Calculated properties

Hf₀.₅Zr₀.₅O₂ (polar orthorhombic Pca2₁) doped with Sr on 3.12% of the cation sublattice and charge-balanced by vacancies on 1.56% of O sites, lattice-matched to the polar phase's (001) plane under +3% biaxial strain, own minimum-energy orientation, cation disorder from a single Zr₁₆Hf₁₅SrO₆₃ SQS / HSE06 on r²SCAN+rVV10 geometries (remark: not checked against measurements) / calculated band-gap energy (counting any defect levels) 5.2 eV
a parallel bilayer of WSi2N4 in AbBcBbA BcCaCcB stacking, at +4% biaxial strain, sites lettered from the bottom, anions in capitals / optB86b-vdW (remark: not checked against measurements) / calculated band-gap energy 1.0 eV